Calculated properties

Ti2KBr8 [P-1] / hybrid DFT (HSE06) / calculated band gap Eg 1.44 eV
SnNi5Te2 [I4/mmm] / r²SCAN+rVV10 / V/N 16.8 A^3/atom
CsHBr2 [I4/mcm] / r²SCAN+rVV10 shifted to the HSE06 gap / direct absorption edge (α = 1 μm⁻¹) 5.86 eV / calculated absorption onset energy minus bandgap 0.03 eV / direct absorption edge (α = 10 μm⁻¹) 6.47 eV / α at 589 nm (direct transitions only) 0.00 per μm / ideal solar cell efficiency for a 0.5 μm thick absorber with direct absorption only 0.0 %
KNa2Zn2F7 [I4/mmm] / DFT (r2SCAN) / Bader partial charge averaged over K sites 0.90 e / Bader partial charge averaged over Na sites 0.92 e / Bader partial charge averaged over Zn sites 1.51 e / Bader partial charge averaged over F sites -0.82 e
Pd3IrTi4 [P4/mmm] / DFT (r2SCAN) / ΔHf -0.65 eV atom⁻¹
Ga3LaGe [Cmcm] / DFT (r2SCAN) / L* value 84 / CIE 1976 a* coordinate 1 / colour coordinate b* 3 / CIELAB chroma 4
Al3Sc4Ge [Pmm2] / DFT (r2SCAN) / number of electrons in occupied 3d states per Sc atom 1.8 / Sc 3d-band center vs. EF (occupied states) -1.30 eV / number of electrons in occupied 3p states per Al atom 2.5 / Al 3p-band center vs. EF (occupied states) -2.15 eV / number of electrons in occupied 4s states per Ge atom 1.3 / Ge 4s-band center vs. EF (occupied states) -8.82 eV
HfAgSi2O7 [C2] / DFT (r2SCAN) / silicon electric field gradient (Vzz) 1.21 ×10²¹ V/m² / η of the EFG at Si 0.91
Au5Cu6Ge [Immm] / DFT (r2SCAN) / closest Cu–Ge contact distance 2.51 Å / closest Cu–Au contact distance 2.62 Å
YMgPd2Ga2 [P-3m1] / DFT (r2SCAN) / V/N 18.3 A^3/atom
BiSn2La [P4/mmm] / r²SCAN+rVV10 / R(450 nm) 64 % / R(550 nm) 67 % / R(633 nm) 68 % / R(650 nm) 68 %
ZnY3Ge3 [C2/m] / DFT (r2SCAN) / Fermi-level density of states 0.43 per eV per atom
Tb2Al3Si2 [C2/m] / DFT (r2SCAN) / interband contribution to ε2 at 0.5 eV 33 / interband contribution to ε2 at 0.75 eV 32 / interband contribution to ε2 at 1 eV 32 / interband contribution to ε2 at 1.25 eV 30 / interband contribution to ε2 at 1.5 eV 29 / interband contribution to ε2 at 2 eV 27
anticotunnite magnesium germanide / DFT (r2SCAN) / Bader partial charge averaged over Mg sites 1.54 e / Bader partial charge averaged over Ge sites -3.08 e
Ba2AuGaTe5 [Cmc21] / r²SCAN+rVV10 / density of states at the Fermi level with spin-orbit coupling 0.14 per eV per atom
C5H5N9O6 [P-1] / r²SCAN+rVV10 / closest H–N contact distance 1.02 Å / closest C–H contact distance 1.08 Å / closest O–N contact distance 1.22 Å / closest C–N contact distance 1.32 Å / shortest N–N bond length 1.32 Å / shortest C–C bond length 1.39 Å